Ta6V4Au5 in P4_2/mnm, No. 136 by DFT (PBE) -> largest atomic spin magnetic moment 0.720 μ_B
Cu8VO6 in P63cm by PBE+U -> largest atomic spin magnetic moment 1.830 μ_B
ScAu2FeO4 in C2/m, No. 12, +0.5% (001) biaxial strain by vdW-DF-cx -> largest atomic spin magnetic moment 3.849 μ_B
BaSr2V6O15 in C2, No. 5 by PBE+U -> largest atomic spin magnetic moment 1.010 μ_B
Cu2CoSnSe4 in C2, No. 5, +2% (001) biaxial strain by DFT (PBEsol) -> largest atomic spin magnetic moment 2.042 μ_B
MnPtF4 in I4/mcm, No. 140 by PBE+U -> largest atomic spin magnetic moment 4.700 μ_B
Ba3CoNbO7 in Aea2 by DFT (r2SCAN) -> largest atomic spin magnetic moment 2.850 μ_B
Sr2CrOF6 in Cc by DFT (r2SCAN) -> largest atomic spin magnetic moment 2.210 μ_B
CrSnF6 in R-3, No. 148 by DFT (PBEsol) (remark: doubtful) -> largest atomic spin magnetic moment 2.921 μ_B
KCo4BiO7 in Cmc2_1, No. 36 by DFT (r2SCAN) -> largest atomic spin magnetic moment 2.620 μ_B
AlCrO3 in R3c, No. 161 by hybrid DFT (HSE06) -> largest atomic spin magnetic moment 2.939 μ_B
TaMoIn6 in P4/mmm, No. 123, +1.5% biaxial strain parallel to (100), zero out-of-plane strain by DFT (PBE) -> largest atomic spin magnetic moment 1.002 μ_B, strain energy per atom 5.916 meV per atom, mean in-plane stress (negative in compression) 2.852 GPa
kappa-phase Hf9W4Fe by DFT (PBE) -> largest atomic spin magnetic moment 0.000 μ_B
CdMnSe2 in Cm, No. 8, +0.75% uniaxial strain parallel to [001] by DFT (r2SCAN) -> largest atomic spin magnetic moment 4.229 μ_B
KLiMn3O6 in C2, No. 5, pressurized to 12 GPa by HSEsol -> largest atomic spin magnetic moment 3.653 μ_B
Na2CrI6O18 in P-1, No. 2 by DFT (r2SCAN) -> largest atomic spin magnetic moment 2.060 μ_B